1. ordered Ba$_{0.5}$Sr$_{0.5}$Zr$_{0.5}$Ti$_{0.5}$O$_3$ (space group No. 85): PBE (remark: doubtful) direction-averaged hole mass m$_h$ (harmonic mean) 1.437 mₑ